La$_{2}$NBr (R-3m, #166), partner: Al(001) by r2SCAN → work of adhesion at the interface with Al(001) calculated with the r2SCAN functional 1.91 J m-2
zinc selenide (110)/bismuth silicon oxide (110) heterojunction by r2SCAN+rVV10 with HSE06 band edges → hole barrier from the film into the substrate 0.846 eV, electron barrier from the substrate into the film -0.183 eV